According to r2SCAN, Al<sub>5</sub>Ni<sub>3</sub>IrRu (space group P4mm, #99) has a computed energy band gap of 0.00 eV.
At the HSE06 level, ordered Hf<sub>0.5</sub>Zr<sub>0.5</sub>TiNiRu (space group P-4m2, #115) shows a DOS near E<sub>F</sub> (about ±0.2 eV) of 0.657 states/eV per atom, a Voigt–Reuss–Hill shear modulus of 43.89 GPa, a VRH-averaged elastic modulus E of 122.0 GPa, a single-crystal elastic constant C11 of 256.0 GPa, a single-crystal elastic constant C12 of 139.9 GPa and a single-crystal elastic constant C13 of 163.9 GPa.
At the HSE06+D3 level, ordered In<sub>0.375</sub>Ga<sub>0.625</sub>Se<sub>0.625</sub>S<sub>0.375</sub> (space group P3m1, #156) shows an average volume per atom of 25.6 Å³ per atom.
According to PBEsol, CmS<sub>2</sub> (space group P2<sub>1</sub>/m, #11) (-0.8% uniaxial strain along [001]) has a computed energy band gap of 0.00 eV.